Calculated properties

According to SG4, Al5As2Bi3 in R3m, No. 160 has a volume of 28 Å³/atom. According to vdW-DF3-opt2, BaMgO2 in P4/nmm (remark: doubtful) has a hole mass (harmonic mean over directions) of 1.534 m_e. According to r2SCAN+D3(BJ), HfZrSnSe6 in P312 (-1% biaxial strain in the (0001) plane) has a computed smallest direct gap of 0.579 eV. At the DSH+SOC level, Cs2KInBr4 in P2/m, No. 10 shows a computed band gap of 5.1 eV. In the lab, PbS (galena, Fm-3m) shows a density of 7.6 g/cm³. According to r2SCAN, PbS in F-43m has a lattice constant a of 6.602 Å, a density of 5.523 g/cm³, a mean distance to the nearest neighbour of 2.859 Å and a mean distance from Pb to its 4 nearest neighbours of 2.859 Å. At the r2SCAN level, CsSbSTe in R3m, No. 160 shows an energy of formation of -0.7 eV/atom. According to r2SCAN+rVV10, FeTaF6 in Fm-3m, No. 225 has an energy of formation of -2.9 eV/atom. According to PET-OMAD-S (machine-learned potential), chalcopyrite silver gallium telluride has a shear modulus (Hill average) of 17.34 GPa, a Young's modulus (Hill average) of 46.22 GPa, an elastic constant C11 of 61.88 GPa, an elastic constant C12 of 39.33 GPa, an elastic constant C13 of 38.42 GPa and an elastic constant C33 of 57.93 GPa. At the RS-DDH level, Cs3K2AuSb2 in R-3m (+1.2% biaxial strain in the (0001) plane) shows a computed smallest direct gap of 2.130 eV. At the PBEsol level, KLiMgSe2 in I-4m2, No. 119 shows an energy of formation of -1.3 eV/atom. When unstrained YCuO2 (phase not stated) is measured, the optical gap is 3.5 eV. According to PBEsol, delafossite YCuO2 in R-3m, No. 166 (+2% uniaxial strain along [11-20], other dimensions held) has a computed band gap of 2.5 eV. At the PBEsol level, YPdZnSi2 in I-4m2 shows a density of states within about 0.2 eV of the Fermi level of 0.201 states/eV per atom, a shear modulus (Hill average) of 71.08 GPa, a Young's modulus (Hill average) of 179.8 GPa, an elastic constant C11 of 203.3 GPa, an elastic constant C12 of 69.30 GPa and an elastic constant C13 of 95.03 GPa. At the LDA level, Sc2Se3 (scandium(III) selenide) in R-3c, No. 167 shows an elastic Debye temperature of 302.2 K. According to PET-OMat-S (machine-learned potential), Ba2Ti3MnAs4O2 in Fmmm, No. 69 has an elastic Debye temperature of 301.5 K. According to SCAN0, LaCuSe2 in C2/m, No. 12 has a computed smallest direct gap of 3.177 eV. According to HSE06, YZrSb in P4/nmm, No. 129 has a density of states within about 0.4 eV of the Fermi level of 0.657 states/eV per atom. According to MACE-MPA-0 (machine-learned potential), CsRbOsO4 in I-4, No. 82 (remark: without LO-TO splitting) has a top optical phonon of 852 cm-1. According to PET-MAD-S 1.6 (machine-learned potential), ordered HgS0.5Se0.25Te0.25 in R3m, No. 160 has an elastic constant C44 of 10.75 GPa, a Poisson's ratio (Hill average) of 0.369, a longitudinal speed of sound in a polycrystal of 2.886 km/s, a transverse speed of sound in a polycrystal of 1.313 km/s and an elastic Debye temperature of 143.1 K. According to HSE06, PdIrGeSi in P4mm, No. 99 has an energy of formation of -0.3 eV/atom. According to PET-MAD-S 1.6 (machine-learned potential), MgZn2S2Se in I-4m2, No. 119 (+2.25% shear strain between [110] and [001]) has a mean lattice thermal conductivity at 300 K of 13.21 W/(m K), a lattice thermal conductivity across the c axis at 300 K of 14.45 W/(m K) and a mean lattice thermal conductivity at 300 K with a single isotope of each element of 13.73 W/(m K). At the r2SCAN level, PdCu4Sb in F-43m (+2.25% shear strain between [001] and [110]) shows a density of states within about 0.2 eV of the Fermi level of 0.385 states/eV per atom, an energy relative to the unstrained cell of 0.950 meV/atom and a shear stress of 1.008 GPa. At the HSE06 level, IrSnTe4 in C2/m, No. 12 (+4.5% uniaxial strain along [001], other dimensions held) shows a density of states within about 0.2 eV of the Fermi level of 0.366 states/eV per atom, an energy relative to the unstrained cell of 21.03 meV/atom and a uniaxial stress, positive in tension of 5.136 GPa. According to PBEsol, CsGeSbBr6 in P312, No. 149 has a lowest optical phonon at the zone centre (negative if imaginary) of 13.96 cm⁻¹, a mean electronic relative permittivity of 3.949, a long-wavelength refractive index (mean over directions) of 1.987 and a birefringence (extraordinary less ordinary index) of -0.314. At the rVV10 level, SnSi3O8 in Cmmm shows a volume of 9 Å³/atom.